Calculated properties

DFT (r2SCAN) run on Sc2Ru3Sn (No. 65) finished: density of states within about 0.2 eV of the Fermi level = 0.634 states/eV per atom, Drude plasma energy (mean over directions) = 4.862 eV, resistivity times mean free path, ρλ (mean over directions) = 11.73 10⁻¹⁶ Ω m²
DFT (r2SCAN) run on PbSi7 (No. 35) (remark: without LO-TO splitting) finished: top optical phonon = 511 cm⁻¹
DFT (PBEsol) run on alpha-boron suboxide, under 2 GPa finished: lowest optical phonon at the zone centre (negative if imaginary) = 372.5 cm⁻¹, mean lattice thermal conductivity at 300 K = 248.5 W/(m K), lattice thermal conductivity across the c axis at 300 K = 272.8 W/(m K), lattice thermal conductivity along the c axis at 300 K = 200.1 W/(m K), mean lattice thermal conductivity at 300 K with a single isotope of each element = 285.2 W/(m K)
hybrid DFT (HSE06) run on Mg3Zn3S2Te3Se (No. 8), uniaxially strained by -1% along [010] finished: calculated band gap = 2.38 eV